Calculated properties

crystal; symmetry; system; method; remark; density of states within about 0.4 eV of the Fermi energy [states/eV per atom]
Pd₃Au₃Ga₂; P-62m, No. 189; Zn dopant on a Pd site, on 1 of 9 sublattice sites; HSE06; -; 0.303
IrCoPbO6; P312; neutral Cu interstitial, 27-atom cell; r2SCAN; doubtful: the cells may be in different spin or electronic states, so their differences needn't come from the stated change; 0.412